Simulation summary

With r2SCAN, we obtain for S-doped AlP (F-43m, 3.8×10²⁰ cm⁻³, 1.56% of P sites substituted) (neutral dopants on a regular lattice, r2SCAN cell of the dopant-free crystal, SOC off) (remark: not checked against measurements) a Fermi level position with respect to the conduction band edge (EF − Ec) of 0.228 eV.

With r2SCAN, we obtain for GaN (P63mc) with Cl on 2.78% of the N sites (1.2×10²¹ cm⁻³) (periodic array of neutral dopants, at the undoped r2SCAN lattice, no spin-orbit coupling) (remark: not checked against measurements; the Fermi level is uncertain) a Fermi level position with respect to the conduction band edge (EF − Ec) of 1.744 eV.

With r2SCAN, we obtain for F-43m AlP with [Se_P] = 1.5×10²¹ cm⁻³ (6.25% of P sites) (neutral dopants on a regular lattice, r2SCAN cell of the dopant-free crystal, SOC off) (remark: not checked against measurements) a Fermi level position with respect to the conduction band edge (EF − Ec) of 0.494 eV.

With TASK on r2SCAN geometries, we obtain for Ia-3 In₂O₃ with 4.8×10²⁰ Ti atoms/cm³ occupying 1.56% of the In positions (periodic neutral impurity centers of point group 2, first coordination shell of 6 O, pristine r2SCAN lattice vectors, non-SOC calculation) (remark: not checked against measurements; another form is close in energy, and other methods may prefer it) a Fermi energy measured from the bottom of the conduction band for rigid filling of the undoped host bands with as many electrons of 0.758 eV and a density of states at the Fermi energy for a rigid-band model of the pristine host with equal electron density of 1.1e+21 per eV per cm³.

Calculations on AlN:O (P63mc, [O] = 1.3×10²¹ cm⁻³, 2.78% of N sites) (neutral dopants on a regular lattice, r2SCAN cell of the dopant-free crystal, SOC off) with r2SCAN (remark: not checked against measurements; the sampled k-points may miss some valleys) yield an EF − E_CBM of the pure host at equal electron concentration with a homogeneous compensating background charge of 0.856 eV.

Calculations on InGaZnO4 (R3m) with P on 11.1% of the Zn sites (1.4×10²¹ cm⁻³) (crystal with Ga and Zn in separate layers, periodic array of neutral dopants, at the undoped r2SCAN lattice, site symmetry m, no spin-orbit coupling) with LAK on r2SCAN geometries (remark: not checked against measurements; the host is distorted throughout the cell; another form is close in energy, and other methods may prefer it) yield a Fermi energy measured from the bottom of the conduction band for rigid filling of the undoped host bands with as many electrons of 1.309 eV and a density of states at the Fermi energy for a rigid-band model of the pristine host with equal electron density of 2.1e+21 per eV per cm³.

With LAK on r2SCAN geometries, we obtain for germanium-doped Zn₂SnO₄ (P₄₁₂₂) with Ge substituting on 3.12% of Zn sites (7.7×10²⁰ cm⁻³) (periodic neutral impurity centers of point group 2, first coordination shell of 6 O, pristine r2SCAN lattice vectors, non-SOC calculation) (remark: not checked against measurements; another form is close in energy, and other methods may prefer it; the Fermi level is uncertain) a Fermi level position with respect to the conduction band edge (EF − Ec) of 1.362 eV.

With r2SCAN, we obtain for I-doped ZnTe (F-43m, 2.8×10²⁰ cm⁻³, 1.56% of Te sites substituted) (periodic dopant array, charge state q = 0, cell fixed to the undoped r2SCAN+rVV10 lattice, no SOC) (remark: not checked against measurements) a Fermi energy measured from the bottom of the conduction band for rigid filling of the undoped host bands with as many electrons of 0.485 eV and a density of states at the Fermi energy for a rigid-band model of the pristine host with equal electron density of 2.6e+21 per eV per cm³.

With LAK on r2SCAN geometries, we obtain for Se-doped BAs (F-43m, 5.7×10²⁰ cm⁻³, 1.56% of As sites substituted) (neutral dopants on a regular lattice, r2SCAN cell of the dopant-free crystal, SOC off) (remark: not checked against measurements) an EF − E_CBM of the pure host at equal electron concentration with a homogeneous compensating background charge of 0.192 eV.

With TASK on r2SCAN geometries, we obtain for I_Se-doped wurtzite CdSe (P63mc, 2.78% of Se sites, 4.9×10²⁰ cm⁻³) (periodic dopant array, charge state q = 0, cell fixed to the undoped r2SCAN+rVV10 lattice, no SOC) (remark: not checked against measurements) a Fermi level position with respect to the conduction band edge (EF − Ec) of 0.952 eV.

With r2SCAN, we obtain for Cl_S-doped wurtzite CdS (P63mc, 1.39% of S sites, 2.8×10²⁰ cm⁻³) (periodic dopant array, charge state q = 0, cell fixed to the undoped r2SCAN+rVV10 lattice, no SOC) (remark: not checked against measurements) a Fermi energy measured from the bottom of the conduction band for rigid filling of the undoped host bands with as many electrons of 0.679 eV and a density of states at the Fermi energy for a rigid-band model of the pristine host with equal electron density of 8.2e+20 per eV per cm³.

With LAK on r2SCAN geometries, we obtain for InGaZnO4 (R3m) with Ge on 4% of the Zn sites (4.9×10²⁰ cm⁻³) (crystal with Ga and Zn in separate layers, periodic array of neutral dopants, at the undoped r2SCAN lattice, no spin-orbit coupling) (remark: not checked against measurements) a Fermi level position with respect to the conduction band edge (EF − Ec) of 1.105 eV.